We ran r2SCAN meta-GGA on CoNiBe2 [Fm-3m] and found that its phonon-limited resistivity at 77 K by Ziman's formula is 0.25 μΩ cm.